mBEEF predicts that orthorhombic Ga4Pt2Pd2La3 (No. 71) (remark: doubtful: it includes the strain energy of another functional's geometry) has a mixing energy relative to La3Pd4Ga4 and La3Pt4Ga4 in the Immm structure of -26.61 meV per atom.